Relaxed structures from a DFT study of C on O's site next to Ca on Al's site in Al2O3 (R-3c)

They can include metastable forms and reference structures, such as a clean host or a free molecule. Learned potentials proposed many of the starting structures, and made any amorphous part.

A periodic cell (Al75CCaO113, charge -1, net moment 2 μB), relaxed in DD-r2SCAN (32.2% exact exchange):
190
Lattice="4.7188 10.8976 -4.2966 7.0782 -9.5354 -4.2966 -11.797 -1.3622 -4.2966" pbc="T T T"
O -0.719 -1.455 -11.816
O 1.638 0.117 -11.809
O -0.921 1.372 -11.797
Al 0 0.006 -10.979
Al -0.001 -2.717 -10.506
Al -2.36 1.363 -10.499
Al 2.36 1.364 -10.507
O 0.906 -4.086 -9.663
O -1.632 -2.823 -9.66
O 3.057 -2.827 -9.675
O -3.971 -1.26 -9.675
O 0.717 -1.245 -9.669
O 5.449 -1.244 -9.678
O -1.445 0.005 -9.664
O 3.274 -0.01 -9.689
O 5.453 1.249 -9.694
O -3.991 1.252 -9.666
O 0.724 1.262 -9.656
O -1.643 2.831 -9.673
O 3.079 2.838 -9.663
O -3.802 4.078 -9.667
O 0.916 4.091 -9.652
O -1.646 5.345 -9.665
O -1.646 -5.314 -9.632
O -3.812 -4.056 -9.622
Al -0.005 -5.451 -8.827
Al -4.726 -5.428 -8.804
Al -2.352 -1.362 -8.828
Al 2.355 -1.359 -8.841
Al 7.089 -1.371 -8.831
Al -4.732 2.72 -8.824
Al -0.012 2.737 -8.827
Al 4.715 2.703 -8.846
Al -2.356 6.817 -8.828
Al 2.346 -4.089 -8.358
Al -4.713 -0.005 -8.357
Al -0.002 0.004 -8.358
Al 4.736 -0.029 -8.384
Al 9.449 0.007 -8.362
Al -2.382 4.088 -8.361
Al -4.719 8.186 -8.359
Al -4.717 -8.159 -8.315
Al -2.362 -4.083 -8.344
Al 2.363 4.091 -8.347
O 4.024 1.434 -7.607
O -0.757 3.973 -7.563
O -0.915 -9.529 -7.52
O -3.081 -8.279 -7.496
O -5.45 -6.697 -7.484
O -0.727 -6.698 -7.506
O -3.275 -5.436 -7.488
O 1.438 -5.448 -7.51
O -5.444 -4.2 -7.502
O -0.726 -4.195 -7.509
O 3.965 -4.193 -7.504
O -3.072 -2.611 -7.505
O 1.625 -2.62 -7.523
O 6.348 -2.606 -7.515
O -5.597 -1.386 -7.525
O -0.912 -1.356 -7.521
O 3.808 -1.385 -7.542
O 8.531 -1.351 -7.519
O -3.082 -0.112 -7.519
O 1.644 -0.128 -7.542
O 6.367 -0.119 -7.529
O -5.442 1.465 -7.518
O -0.739 1.472 -7.524
O 8.723 1.473 -7.521
O -3.285 2.722 -7.519
O 1.452 2.737 -7.492
O 6.179 2.71 -7.525
O -5.433 3.981 -7.512
O 3.99 3.977 -7.486
O 8.706 3.974 -7.515
O 1.642 5.548 -7.475
O -7.791 5.591 -7.499
O -3.098 5.568 -7.529
O -5.627 6.83 -7.508
O -0.92 6.816 -7.519
O -3.082 8.073 -7.524
O -7.925 2.776 -7.414
Al -7.081 -6.819 -6.674
Al -2.36 -6.805 -6.672
Al 2.348 -6.816 -6.683
Al -4.707 -2.73 -6.675
Al -0.011 -2.725 -6.684
Al 4.719 -2.728 -6.684
Al 9.433 -2.708 -6.67
Al 2.397 1.319 -6.733
Al 7.102 1.339 -6.684
Al -7.096 1.364 -6.684
Al -2.382 1.36 -6.679
Al -0.056 5.439 -6.671
Al -4.724 5.455 -6.683
Al 4.74 5.5 -6.678
Al -2.356 9.547 -6.696
Al 2.364 -9.536 -6.213
Al -4.723 -5.449 -6.189
Al -0.001 -5.447 -6.203
Al 4.685 -5.432 -6.202
Al -7.068 -1.367 -6.214
Al -2.359 -1.358 -6.205
Al 2.354 -1.415 -6.218
Al 7.085 -1.369 -6.208
Al -4.731 2.724 -6.201
Al -0.05 2.691 -6.213
Al 4.787 2.681 -6.241
Al -9.471 2.785 -6.207
Al -2.389 6.833 -6.208
Al 7.112 6.822 -6.203
Al 2.366 6.871 -6.217
O 3.256 2.299 -5.476
O 3.078 -8.064 -5.368
O 0.904 -6.817 -5.363
O -1.636 -5.56 -5.358
O 3.065 -5.565 -5.363
O -8.697 -3.96 -5.373
O -3.99 -3.98 -5.352
O 0.725 -3.977 -5.377
O 5.434 -3.977 -5.354
O 3.275 -2.755 -5.374
O -6.154 -2.723 -5.366
O -1.45 -2.718 -5.382
O -8.715 -1.462 -5.376
O -3.991 -1.473 -5.366
O 0.712 -1.482 -5.384
O 5.454 -1.492 -5.373
O 3.108 -0.034 -5.369
O -6.357 0.106 -5.368
O -1.641 0.111 -5.37
O 0.917 1.324 -5.426
O 5.689 1.32 -5.39
O -8.529 1.375 -5.356
O -3.821 1.352 -5.373
O -1.683 2.598 -5.372
O -4.008 4.2 -5.367
O 0.41 4.203 -5.4
O 5.432 4.188 -5.365
O -1.535 5.511 -5.353
O 3.446 5.721 -5.41
O 0.73 6.695 -5.364
O 3.093 8.336 -5.378
O 0.915 9.538 -5.374
O 5.6 -6.791 -5.345
O 7.772 -5.536 -5.287
O -6.339 2.61 -5.333
O 5.542 6.747 -5.35
Ca 2.391 4.054 -4.824
Al 4.713 -8.169 -4.526
Al -2.343 -4.08 -4.53
Al 2.35 -4.093 -4.528
Al -9.445 0.013 -4.544
Al -4.727 -0.002 -4.537
Al 0.006 0.011 -4.537
Al 4.76 -0.031 -4.543
Al -2.37 4.101 -4.536
Al 4.733 8.177 -4.54
Al 2.355 -6.814 -4.059
Al -4.716 -2.726 -4.056
Al 0.01 -2.703 -4.072
Al 4.717 -2.738 -4.056
Al 2.458 1.228 -4.138
Al -7.081 1.368 -4.062
Al -2.367 1.368 -4.058
Al -0.015 5.44 -4.033
Al 4.722 5.474 -4.035
O -0.9 -4.054 -3.272
O 1.642 -5.341 -3.223
O 3.807 -4.097 -3.216
O -3.079 -2.823 -3.219
O 1.648 -2.838 -3.233
O -5.438 -1.254 -3.23
O 4.015 -1.278 -3.209
O -0.728 -1.242 -3.23
O 1.444 -0.061 -3.245
O -3.278 0.005 -3.223
O -5.446 1.248 -3.218
O 4.072 1.196 -3.233
O -0.738 1.259 -3.209
O -3.103 2.833 -3.219
O -0.973 4.108 -3.189
C 1.647 2.632 -3.145
O 1.56 5.398 -3.119
Al 2.367 -1.372 -2.387
Al -2.351 -1.337 -2.386
Al -0.08 2.767 -2.302
Al 0.01 0.013 -1.917
O 0.92 -1.353 -1.073
O -1.638 -0.088 -1.077
O 0.686 1.461 -1.015

A periodic cell (Al75CCaO113, charge -2, net moment 1 μB), relaxed in DD-r2SCAN (32.2% exact exchange):
190
Lattice="4.7188 10.8976 -4.2966 7.0782 -9.5354 -4.2966 -11.797 -1.3622 -4.2966" pbc="T T T"
O -0.718 -1.446 -11.816
O 1.644 0.113 -11.801
O -0.924 1.379 -11.799
Al 0.002 0.015 -10.983
Al 0.001 -2.713 -10.506
Al -2.358 1.365 -10.504
Al 2.362 1.363 -10.512
O 0.907 -4.086 -9.664
O -1.63 -2.818 -9.66
O 3.059 -2.824 -9.673
O -3.975 -1.256 -9.673
O 0.717 -1.244 -9.666
O 5.447 -1.243 -9.674
O -1.446 0.005 -9.665
O 3.274 -0.011 -9.683
O 5.453 1.249 -9.688
O -3.989 1.253 -9.667
O 0.724 1.26 -9.658
O -1.643 2.831 -9.672
O 3.08 2.836 -9.663
O -3.797 4.079 -9.67
O 0.915 4.089 -9.652
O -1.644 5.347 -9.664
O -1.653 -5.315 -9.633
O -3.818 -4.042 -9.61
Al -0.013 -5.457 -8.838
Al -4.724 -5.431 -8.809
Al -2.354 -1.361 -8.828
Al 2.354 -1.358 -8.835
Al 7.088 -1.37 -8.825
Al -4.728 2.72 -8.824
Al -0.01 2.735 -8.822
Al 4.713 2.704 -8.84
Al -2.355 6.818 -8.828
Al -4.712 -8.152 -8.354
Al 2.344 -4.091 -8.356
Al -4.72 -0.006 -8.354
Al -0.001 0.005 -8.358
Al 4.731 -0.025 -8.377
Al 9.446 0.009 -8.359
Al -2.378 4.088 -8.361
Al -4.718 8.191 -8.359
Al -2.363 -4.089 -8.347
Al 2.361 4.086 -8.342
O 4.02 1.434 -7.599
O -0.757 3.975 -7.564
O -0.909 -9.535 -7.508
O -3.08 -8.281 -7.495
O -5.454 -6.698 -7.483
O -0.721 -6.695 -7.497
O -3.275 -5.431 -7.477
O 1.439 -5.446 -7.506
O -5.447 -4.199 -7.501
O -0.725 -4.194 -7.511
O 3.958 -4.189 -7.503
O -3.072 -2.611 -7.505
O 1.623 -2.62 -7.522
O 6.341 -2.6 -7.515
O -5.598 -1.388 -7.525
O -0.913 -1.357 -7.523
O 3.804 -1.381 -7.536
O 8.528 -1.338 -7.512
O -3.084 -0.113 -7.522
O 1.642 -0.129 -7.541
O 6.363 -0.115 -7.526
O -5.437 1.468 -7.516
O -0.741 1.472 -7.529
O 8.72 1.476 -7.52
O -3.276 2.72 -7.519
O 1.449 2.731 -7.497
O 6.178 2.709 -7.526
O -5.403 3.994 -7.522
O 3.996 3.976 -7.499
O 8.706 3.977 -7.518
O -7.785 5.61 -7.503
O -3.092 5.571 -7.529
O 1.641 5.552 -7.486
O -5.621 6.835 -7.506
O -0.92 6.817 -7.52
O -3.08 8.072 -7.522
O -7.828 2.846 -7.394
Al -7.077 -6.819 -6.676
Al -2.361 -6.808 -6.675
Al 2.35 -6.814 -6.683
Al -4.71 -2.731 -6.677
Al -0.012 -2.726 -6.684
Al 4.714 -2.728 -6.682
Al 9.438 -2.705 -6.664
Al 2.391 1.315 -6.701
Al 7.099 1.344 -6.681
Al -7.112 1.381 -6.685
Al -2.376 1.357 -6.68
Al -0.05 5.44 -6.671
Al -4.717 5.459 -6.681
Al 4.737 5.491 -6.679
Al -2.357 9.545 -6.69
Al 2.363 -9.537 -6.212
Al -4.723 -5.453 -6.193
Al -0.002 -5.45 -6.207
Al 4.701 -5.44 -6.205
Al -7.066 -1.359 -6.215
Al -2.361 -1.363 -6.208
Al 2.348 -1.405 -6.21
Al 7.08 -1.366 -6.203
Al -9.479 2.742 -6.248
Al -4.728 2.726 -6.203
Al -0.038 2.696 -6.202
Al 4.775 2.687 -6.236
Al -2.385 6.834 -6.207
Al 7.113 6.822 -6.205
Al 2.367 6.857 -6.211
O 3.246 2.317 -5.474
O 3.08 -8.066 -5.367
O 0.908 -6.818 -5.363
O 5.607 -6.804 -5.366
O -1.635 -5.562 -5.358
O 3.073 -5.566 -5.364
O -8.696 -3.961 -5.373
O -3.993 -3.98 -5.353
O 0.726 -3.981 -5.377
O 5.431 -3.971 -5.356
O 3.269 -2.75 -5.372
O -6.156 -2.723 -5.366
O -1.454 -2.725 -5.385
O -8.713 -1.463 -5.374
O -3.991 -1.478 -5.365
O 0.705 -1.488 -5.384
O 5.443 -1.482 -5.371
O 3.084 -0.017 -5.358
O -6.343 0.1 -5.365
O -1.648 0.101 -5.379
O -3.819 1.349 -5.373
O 0.898 1.309 -5.442
O 5.684 1.326 -5.387
O -1.679 2.596 -5.372
O -4.003 4.203 -5.367
O 0.431 4.218 -5.413
O 5.449 4.193 -5.38
O -1.535 5.511 -5.356
O 3.447 5.706 -5.414
O 0.724 6.706 -5.371
O 3.089 8.329 -5.374
O 0.911 9.538 -5.371
O 7.768 -5.525 -5.266
O -8.479 1.377 -5.312
O -6.312 2.613 -5.314
O 5.543 6.751 -5.349
Ca 2.396 4.045 -4.713
Al -9.442 0.025 -4.555
Al 4.722 -8.167 -4.532
Al -2.346 -4.086 -4.528
Al 2.353 -4.095 -4.53
Al -4.728 -0.007 -4.536
Al -0.003 0.009 -4.531
Al 4.728 -0.014 -4.541
Al -2.367 4.102 -4.535
Al 4.73 8.182 -4.537
Al 2.357 -6.816 -4.061
Al -4.715 -2.727 -4.056
Al 0.009 -2.71 -4.072
Al 4.717 -2.731 -4.057
Al 2.399 1.296 -4.07
Al -7.076 1.365 -4.058
Al -2.383 1.358 -4.062
Al -0.01 5.439 -4.031
Al 4.746 5.495 -4.041
O -0.898 -4.061 -3.273
O 1.644 -5.341 -3.225
O 3.809 -4.095 -3.217
O -3.08 -2.827 -3.219
O 1.648 -2.843 -3.232
O -5.441 -1.26 -3.226
O -0.735 -1.266 -3.228
O 4.011 -1.277 -3.208
O 1.428 -0.078 -3.24
O -3.289 -0.007 -3.225
O -5.444 1.244 -3.209
O -0.792 1.204 -3.209
O 4.074 1.197 -3.226
O -3.11 2.83 -3.224
O -0.991 4.114 -3.203
C 1.658 2.704 -3.092
O 1.549 5.453 -3.121
Al 2.364 -1.371 -2.389
Al -2.353 -1.345 -2.385
Al -0.055 2.721 -2.395
Al 0.008 0.009 -1.914
O 0.92 -1.359 -1.069
O -1.644 -0.1 -1.072
O 0.681 1.433 -0.991

A periodic cell (Al75CCaO113, charge -1, net moment 2 μB), relaxed in r2SCAN:
190
Lattice="4.7594 10.9914 -4.332 7.1392 -9.6175 -4.332 -11.8986 -1.3739 -4.332" pbc="T T T"
O -0.726 -1.468 -11.914
O 1.652 0.118 -11.906
O -0.928 1.384 -11.896
Al 0 0.006 -11.071
Al -0.002 -2.74 -10.59
Al -2.38 1.375 -10.583
Al 2.38 1.375 -10.591
O 3.083 -2.851 -9.754
O -4.005 -1.27 -9.755
O 5.496 -1.255 -9.757
O 3.302 -0.01 -9.769
O 5.5 1.26 -9.774
O -1.658 2.855 -9.752
O -1.661 -5.361 -9.713
O -3.845 -4.09 -9.701
O 0.913 -4.121 -9.742
O -1.646 -2.848 -9.74
O 0.723 -1.255 -9.748
O -1.457 0.005 -9.744
O -4.025 1.263 -9.745
O 0.73 1.272 -9.736
O 3.106 2.862 -9.743
O -3.835 4.113 -9.746
O 0.923 4.127 -9.732
O -1.66 5.391 -9.744
Al -4.767 -5.475 -8.879
Al -0.007 -5.498 -8.902
Al -2.372 -1.374 -8.903
Al 2.375 -1.371 -8.915
Al 7.149 -1.382 -8.905
Al -4.773 2.743 -8.899
Al 4.756 2.726 -8.92
Al -0.012 2.761 -8.901
Al -2.376 6.875 -8.903
Al 4.776 -0.029 -8.45
Al -4.757 -8.228 -8.383
Al -2.382 -4.119 -8.411
Al 2.366 -4.124 -8.424
Al -4.753 -0.005 -8.424
Al -0.002 0.004 -8.425
Al 9.53 0.006 -8.429
Al -2.402 4.124 -8.428
Al 2.383 4.126 -8.414
Al -4.76 8.256 -8.426
O 4.058 1.447 -7.669
O -0.923 -9.611 -7.582
O -3.108 -8.351 -7.558
O -0.733 -6.756 -7.569
O 1.45 -5.495 -7.572
O -5.491 -4.236 -7.564
O -0.732 -4.231 -7.571
O 4 -4.229 -7.566
O -3.099 -2.633 -7.567
O 1.639 -2.642 -7.584
O 6.403 -2.629 -7.577
O -5.645 -1.398 -7.587
O -0.92 -1.367 -7.584
O 3.84 -1.396 -7.603
O 8.604 -1.363 -7.581
O -3.108 -0.113 -7.581
O 1.658 -0.128 -7.603
O 6.421 -0.12 -7.591
O -5.489 1.478 -7.579
O -0.745 1.485 -7.586
O 8.798 1.486 -7.583
O -3.313 2.746 -7.58
O 6.232 2.733 -7.587
O 1.465 2.761 -7.554
O -5.481 4.015 -7.574
O -0.764 4.007 -7.625
O 8.781 4.008 -7.578
O -7.859 5.638 -7.562
O -3.125 5.616 -7.591
O -5.676 6.888 -7.57
O -0.929 6.874 -7.581
O -3.108 8.142 -7.585
O -5.497 -6.754 -7.546
O -3.303 -5.483 -7.549
O -7.993 2.798 -7.476
O 4.025 4.012 -7.55
O 1.656 5.596 -7.537
Al 2.418 1.333 -6.788
Al -2.376 9.629 -6.753
Al -7.142 -6.878 -6.731
Al -2.381 -6.864 -6.73
Al 2.369 -6.875 -6.74
Al -4.747 -2.753 -6.733
Al 4.76 -2.751 -6.741
Al -0.011 -2.748 -6.741
Al 9.514 -2.732 -6.726
Al -7.157 1.374 -6.74
Al -2.402 1.371 -6.736
Al 7.163 1.351 -6.741
Al -4.765 5.501 -6.74
Al -0.055 5.485 -6.728
Al 4.779 5.546 -6.736
Al 2.385 -9.618 -6.262
Al -0.001 -5.494 -6.252
Al 4.727 -5.479 -6.251
Al -7.128 -1.379 -6.263
Al -2.379 -1.369 -6.255
Al 2.374 -1.425 -6.266
Al 7.146 -1.381 -6.256
Al -0.05 2.716 -6.262
Al 4.827 2.706 -6.29
Al -9.555 2.805 -6.26
Al -2.41 6.892 -6.256
Al 2.386 6.927 -6.265
Al 7.172 6.881 -6.252
Al -4.764 -5.496 -6.238
Al -4.772 2.747 -6.25
O 0.924 1.338 -5.469
O 3.282 2.323 -5.521
O 3.473 5.764 -5.455
O 3.105 -8.134 -5.412
O 0.913 -6.876 -5.408
O 5.65 -6.851 -5.391
O -1.65 -5.608 -5.403
O 3.093 -5.613 -5.407
O -8.772 -3.994 -5.417
O -4.025 -4.014 -5.396
O 0.732 -4.011 -5.422
O 5.481 -4.01 -5.398
O 3.303 -2.778 -5.418
O -6.207 -2.746 -5.41
O -1.463 -2.741 -5.427
O -8.789 -1.476 -5.42
O -4.025 -1.486 -5.41
O 0.718 -1.494 -5.428
O 5.501 -1.505 -5.418
O 3.132 -0.03 -5.412
O -6.411 0.107 -5.411
O -1.655 0.112 -5.414
O 5.738 1.333 -5.434
O -8.601 1.385 -5.401
O -3.854 1.364 -5.417
O -6.393 2.632 -5.377
O -1.697 2.621 -5.416
O -4.043 4.236 -5.411
O 0.417 4.242 -5.446
O 5.479 4.225 -5.41
O -1.548 5.557 -5.397
O 0.736 6.753 -5.408
O 5.587 6.804 -5.395
O 3.119 8.406 -5.422
O 0.923 9.62 -5.418
O 7.839 -5.583 -5.33
Ca 2.409 4.088 -4.86
Al 4.755 -8.239 -4.566
Al -2.363 -4.115 -4.569
Al 2.371 -4.128 -4.568
Al -9.525 0.012 -4.583
Al -4.767 -0.003 -4.576
Al 0.007 0.011 -4.576
Al 4.799 -0.031 -4.582
Al -2.391 4.137 -4.575
Al 4.774 8.247 -4.58
Al 2.478 1.247 -4.165
Al 2.376 -6.873 -4.091
Al 4.757 -2.761 -4.087
Al -4.756 -2.749 -4.087
Al 0.01 -2.727 -4.104
Al -7.141 1.38 -4.092
Al -2.387 1.38 -4.09
Al -0.014 5.487 -4.065
Al 4.761 5.519 -4.068
O -0.908 -4.089 -3.299
O 1.662 -2.863 -3.26
O -5.485 -1.265 -3.256
O -0.734 -1.253 -3.257
O 1.456 -0.06 -3.271
O 4.107 1.207 -3.259
O 1.656 -5.387 -3.25
O 3.84 -4.132 -3.242
O -3.106 -2.848 -3.245
O 4.05 -1.288 -3.236
O -3.306 0.005 -3.25
O -5.492 1.258 -3.244
O -0.744 1.268 -3.236
C 1.663 2.658 -3.168
O -3.129 2.858 -3.245
O -0.98 4.143 -3.217
O 1.574 5.445 -3.145
Al 2.387 -1.384 -2.409
Al -2.371 -1.35 -2.408
Al -0.077 2.791 -2.327
Al 0.01 0.013 -1.931
O 0.928 -1.365 -1.081
O -1.652 -0.089 -1.086
O 0.694 1.473 -1.023

A periodic cell (Al75CCaO113, charge -2, net moment 1 μB), relaxed in r2SCAN:
190
Lattice="4.7594 10.9914 -4.332 7.1392 -9.6175 -4.332 -11.8986 -1.3739 -4.332" pbc="T T T"
O -0.724 -1.46 -11.913
O 1.658 0.114 -11.898
O -0.931 1.39 -11.897
Al 0.002 0.015 -11.075
Al 0.001 -2.736 -10.591
Al -2.378 1.377 -10.588
Al 2.382 1.374 -10.596
O 3.085 -2.849 -9.753
O -4.009 -1.266 -9.752
O 5.493 -1.254 -9.753
O 3.302 -0.011 -9.763
O 5.5 1.259 -9.767
O -1.657 2.856 -9.752
O -1.667 -5.362 -9.714
O -3.851 -4.077 -9.689
O 0.915 -4.121 -9.744
O -1.644 -2.843 -9.74
O 0.723 -1.255 -9.746
O -1.458 0.005 -9.745
O -4.023 1.264 -9.747
O 0.73 1.271 -9.738
O 3.106 2.86 -9.743
O -3.829 4.114 -9.75
O 0.923 4.124 -9.732
O -1.659 5.393 -9.744
Al -4.765 -5.478 -8.883
Al -0.013 -5.504 -8.913
Al -2.374 -1.372 -8.903
Al 2.374 -1.37 -8.909
Al 7.149 -1.382 -8.9
Al -4.768 2.744 -8.899
Al 4.754 2.727 -8.915
Al -0.01 2.759 -8.897
Al -2.375 6.876 -8.903
Al -4.752 -8.222 -8.423
Al -2.384 -4.125 -8.413
Al 2.364 -4.126 -8.423
Al -4.76 -0.006 -8.421
Al 0 0.005 -8.425
Al 4.772 -0.025 -8.444
Al 9.527 0.009 -8.426
Al -2.398 4.124 -8.428
Al 2.382 4.121 -8.408
Al -4.759 8.261 -8.425
O 4.054 1.447 -7.661
O -0.917 -9.617 -7.57
O -3.106 -8.353 -7.558
O -0.727 -6.752 -7.559
O 1.452 -5.492 -7.568
O -5.494 -4.235 -7.563
O -0.732 -4.23 -7.573
O 3.993 -4.226 -7.565
O -3.099 -2.634 -7.566
O 1.638 -2.642 -7.583
O 6.396 -2.623 -7.576
O -5.646 -1.399 -7.586
O -0.921 -1.368 -7.585
O 3.837 -1.393 -7.598
O 8.602 -1.35 -7.574
O -3.11 -0.114 -7.584
O 1.657 -0.13 -7.602
O 6.417 -0.116 -7.587
O -5.483 1.481 -7.577
O -0.747 1.485 -7.591
O 8.795 1.489 -7.582
O -3.305 2.744 -7.581
O 6.231 2.733 -7.587
O 1.462 2.754 -7.559
O -5.45 4.028 -7.584
O -0.763 4.009 -7.626
O 4.031 4.01 -7.561
O 8.781 4.011 -7.58
O -3.119 5.619 -7.591
O -7.853 5.657 -7.565
O -5.67 6.893 -7.568
O -0.928 6.875 -7.582
O -3.107 8.142 -7.584
O -5.501 -6.756 -7.544
O -3.303 -5.478 -7.538
O -7.897 2.868 -7.456
O 1.655 5.6 -7.548
Al 2.411 1.328 -6.756
Al -7.139 -6.878 -6.733
Al -2.381 -6.867 -6.732
Al 2.371 -6.873 -6.74
Al -4.751 -2.754 -6.734
Al 4.755 -2.751 -6.74
Al -0.012 -2.749 -6.741
Al 9.519 -2.729 -6.721
Al -7.172 1.393 -6.742
Al -2.395 1.369 -6.737
Al 7.159 1.355 -6.738
Al -4.758 5.506 -6.739
Al -0.05 5.487 -6.728
Al 4.777 5.537 -6.736
Al -2.377 9.627 -6.747
Al 2.383 -9.62 -6.261
Al -0.002 -5.497 -6.257
Al 4.743 -5.487 -6.254
Al -7.127 -1.37 -6.264
Al -2.382 -1.375 -6.258
Al 2.369 -1.416 -6.258
Al 7.14 -1.378 -6.251
Al -4.769 2.749 -6.252
Al -0.037 2.721 -6.251
Al 4.815 2.712 -6.284
Al -9.563 2.764 -6.3
Al -2.406 6.892 -6.256
Al 2.387 6.914 -6.259
Al 7.173 6.881 -6.254
Al -4.763 -5.5 -6.242
O 0.906 1.323 -5.485
O 3.271 2.341 -5.518
O 0.438 4.256 -5.458
O 3.474 5.749 -5.459
O 3.107 -8.136 -5.412
O 0.917 -6.877 -5.407
O 5.657 -6.864 -5.412
O -1.649 -5.61 -5.402
O 3.1 -5.614 -5.408
O -8.771 -3.995 -5.417
O -4.028 -4.014 -5.397
O 0.732 -4.015 -5.422
O 5.477 -4.005 -5.4
O 3.298 -2.774 -5.416
O -6.209 -2.746 -5.41
O -1.466 -2.748 -5.43
O -8.788 -1.476 -5.418
O -4.025 -1.491 -5.409
O 0.711 -1.5 -5.428
O 5.49 -1.494 -5.415
O 3.11 -0.014 -5.402
O -6.397 0.101 -5.409
O -1.662 0.102 -5.423
O 5.732 1.339 -5.431
O -8.552 1.388 -5.357
O -3.851 1.361 -5.417
O -6.367 2.635 -5.358
O -1.693 2.619 -5.415
O -4.037 4.239 -5.411
O 5.496 4.229 -5.425
O -1.547 5.558 -5.401
O 0.73 6.764 -5.415
O 5.589 6.808 -5.393
O 3.115 8.399 -5.417
O 0.919 9.62 -5.415
O 7.835 -5.572 -5.309
Ca 2.415 4.078 -4.748
Al 4.763 -8.237 -4.572
Al -2.366 -4.121 -4.567
Al 2.373 -4.13 -4.569
Al -9.522 0.024 -4.594
Al -4.768 -0.008 -4.575
Al -0.003 0.009 -4.571
Al 4.768 -0.014 -4.58
Al -2.388 4.138 -4.575
Al 4.771 8.252 -4.577
Al 2.377 -6.875 -4.092
Al -4.755 -2.751 -4.088
Al 4.758 -2.755 -4.088
Al 0.009 -2.734 -4.103
Al 2.418 1.313 -4.097
Al -7.137 1.377 -4.089
Al -2.403 1.37 -4.093
Al -0.008 5.486 -4.062
Al 4.785 5.54 -4.073
O 1.658 -5.387 -3.252
O -0.906 -4.096 -3.3
O 1.662 -2.867 -3.259
O -5.487 -1.271 -3.252
O -0.741 -1.277 -3.254
O 1.44 -0.077 -3.265
O -3.318 -0.007 -3.251
O 4.108 1.209 -3.252
O -3.136 2.855 -3.251
O 3.841 -4.13 -3.244
O -3.106 -2.852 -3.245
O 4.045 -1.287 -3.234
O -0.797 1.214 -3.236
O -5.49 1.254 -3.236
O -0.998 4.149 -3.23
C 1.672 2.73 -3.116
O 1.564 5.499 -3.147
Al -2.373 -1.357 -2.406
Al 2.384 -1.382 -2.411
Al -0.053 2.744 -2.421
Al 0.008 0.009 -1.928
O 0.928 -1.371 -1.078
O -1.657 -0.101 -1.08
O 0.689 1.446 -1
